Al8Cu4Y (space group I4/mmm) | r2SCAN | C_abs/V of a small sphere in water (400–700 nm) 8.8 μm²/μm³ | C_abs/V of a small sphere in water (700–1350 nm) 3.4 μm²/μm³
NiRuAs (space group F-43m) | r2SCAN | C_abs/V of a small sphere in water (400–700 nm) 19 μm²/μm³ | C_abs/V of a small sphere in water (700–1350 nm) 5.6 μm²/μm³
CuMg5Pd6 (space group Immm) | r2SCAN | C_abs/V of a small sphere in water (400–700 nm) 27 μm²/μm³ | C_abs/V of a small sphere in water (700–1350 nm) 4.5 μm²/μm³
AuInMg5 (space group P4/mmm) | r2SCAN | C_abs/V of a small sphere in water (400–700 nm) 10 μm²/μm³ | C_abs/V of a small sphere in water (700–1350 nm) 4.0 μm²/μm³
CuLa2Rh2 (space group C2/c) | r2SCAN | C_abs/V of a small sphere in water (400–700 nm) 13 μm²/μm³ | C_abs/V of a small sphere in water (700–1350 nm) 4.7 μm²/μm³
Hf3Ir5 (space group Cmmm) | r2SCAN | C_abs/V of a small sphere in water (400–700 nm) 10 μm²/μm³ | C_abs/V of a small sphere in water (700–1350 nm) 4.2 μm²/μm³
AgMgPt2 (space group I4/mmm) | r2SCAN | C_abs/V of a small sphere in water (400–700 nm) 21 μm²/μm³ | C_abs/V of a small sphere in water (700–1350 nm) 4.8 μm²/μm³
B2Ta3 (space group P4/mbm) | r2SCAN | C_abs/V of a small sphere in water (400–700 nm) 12 μm²/μm³ | C_abs/V of a small sphere in water (700–1350 nm) 5.0 μm²/μm³